At the r2SCAN+rVV10 level, a single Cu adatom on the Cu_0.75Ru_0.25 surface alloy on Cu(100) (alloyed in the top layer only) (remark: not checked against measurements; the slab's magnetism may be an artefact; the added element's arrangement is assumed) shows a hopping diffusion barrier in the easiest direction of 0.583 eV and a barrier for exchange with a surface atom of 0.808 eV.
At the r2SCAN+rVV10 level, wurtzite ZnO with Cd on 25% of the cation sites ((0001) film at -2% biaxial strain, one quasi-random Zn36Cd12O48 cell, single domain) (remark: this method missed its lab check) shows a piezoelectric constant d33,f of a clamped film (along its normal) of 5.31 pm/V.
According to transition-state theory on r2SCAN+rVV10 (no better than guessing on published processes), the initial uptake of HfCl4 after the inhibitor 3-hexyne (100 Pa; a layer with a one-molecule gap in each cell wherever it stays) on bare W(110) surface relative to amorphous SiO2 with 4.1 OH nm⁻² (precursor pressure at the surface 10 Pa) (remark: this method missed its lab check on sticking probabilities; first steps on ideal surfaces, not a film's selectivity; one patch of a glass that a learned potential made; the slab has a lower form; this approach missed its lab check on selectivity; uptake on W(110) is rough) has a log10 of the uptake rate on W(110) over that on SiO2 (150 °C) of -0.3, a log10 of the uptake rate on W(110) over that on SiO2 (250 °C) of -0.9 and a log10 of the uptake rate on W(110) over that on SiO2 (350 °C) of -1.8.
At the PBEsol level, polar orthorhombic (Pca21) HfO2 with Si on 3.12% of the cation sites and Ti on 3.12% of the cation sites (relaxed lattice parameters and positions (zero stress), one Hf30SiTiO64 SQS, no configurational averaging) shows a mean static permittivity (at fixed strain) of 25.9, a static permittivity along the long axis a (at fixed strain) of 21.4, a static permittivity along b (at fixed strain) of 29.7 and a static permittivity along the polar axis c (at fixed strain) of 26.6.
At the r2SCAN+rVV10 level, Ca-doped wurtzite ZnO with Ca on 33.3% of cation sites (relaxed lattice parameters and positions (zero stress), one Zn32Ca16O48 SQS, no configurational averaging) shows a mean Bader charge of Zn of 1.26 e, a mean Bader charge of Ca of 1.53 e and a mean Bader charge of O of -1.35 e.
According to r2SCAN+rVV10, a substrate-free Hf0.5Zr0.5O2 film 12 cation layers thick, cut parallel to the (112) plane of the tetragonal P42/nmc crystal (indices based on a 3.6 × 3.6 × 5.2 Å unit cell, layered Hf/Zr ordering, bare surfaces) (remark: not checked against measurements; it may have no barrier to the lower form; only metastable) has a spacing between cation layers 1 and 2 (counted from the surface, mean of both faces) of 1.498 Å, a spacing between cation layers 2 and 3 (counted from the surface, mean of both faces) of 2.042 Å, a spacing between cation layers 3 and 4 (counted from the surface, mean of both faces) of 1.765 Å, a spacing between cation layers 4 and 5 (counted from the surface, mean of both faces) of 1.830 Å, a spacing between cation layers 5 and 6 (counted from the surface, mean of both faces) of 1.813 Å and a spacing between cation layers 6 and 7 (counted from the surface, mean of both faces) of 1.809 Å.
According to r2SCAN+rVV10, the reaction MoF6 → MoF5* + F* (dissociative adsorption) on adsorbate-free Ru(0001) (1.01 nm² supercell) (remark: this method missed its lab check on barriers; a barrierless path may exist) has an activation barrier (from the adsorbed state) of 0.05 eV, a transition-state energy (relative to the separated reactants) of -2.28 eV, a reverse barrier of 0.47 eV and an overall barrier (largest rise from any state to a later one) of 0.05 eV.
At the PBE0-D3(BJ) level, the gas-phase reaction InMe2(OiPr) + H2O → InMe(OH)(OiPr) + CH4 (remark: not checked against measurements) shows a reaction enthalpy at 298 K of -49.7 kJ/mol and a reaction entropy at 298 K and 1 bar of -19 J/(mol K).
According to r2SCAN+rVV10//rev-vdW-DF2, cyclo[CH2CH2CH2CH2CH] adsorbed on Si/Ti-terminated Ti5Si3(0001) (remark: the same calculation in rev-vdW-DF2 missed its lab check; run without spin, with rev-vdW-DF2's change with spin added; the program warned about an electronic state) has a formation energy (against CH4(g) and H2(g)) of 2.57 eV.
According to r2SCAN-D4//ωB97X-D3(BJ), a ligand-transfer intermediate in the gas-phase reaction TaI5 + Al(CH3)3 → Ta(CH3)I4 + Al(CH3)2I (singlet spin state, old bonds retained alongside the new) (remark: not checked against measurements) has an enthalpy at 298 K relative to the separated reactants of -47.9 kJ/mol.
According to LDA on r2SCAN+rVV10 geometries, La_Hf–V_O pair at the 180° (010) DW in polar o-phase Hf0.5Zr0.5O2 (Pca2_1) (Pbca-like wall with tetragonal mode reversed and polar layers in registry, layered cation order along c, q = +1, defect pair at (0, 0, 0) and (0.25, -0.25, -0.25) in the nonpolar parent cell, 3-fold coordinated O site, one pair per 53 Å² of wall, wall motion with O passing through the cation plane) (remark: not checked against measurements; the defect partly reverses its neighbours; the defect changes its form as the wall passes; a layer can be half reversed, so the wall's places are only nominal; a lower path may be missing; a lower form on the path isn't counted; a well on the path isn't counted; an upper bound; uncorrected for its images' field, which can attract the wall) has a barrier for the wall to step through the defect (easier direction) of 1.327 eV and a barrier for the wall to step through the defect (harder direction) of 1.590 eV.
At the r2SCAN level, defect complex of Al_Zn and H near the interface of amorphous HfO2 on amorphous InGaZn4O7 (distance from interface 1 into the amorphous InGaZn4O7: 0.1 Å) (remark: one site in one model; shallow levels aren't counted) shows a stable charge across the gap of amorphous InGaZn4O7 of 2 e.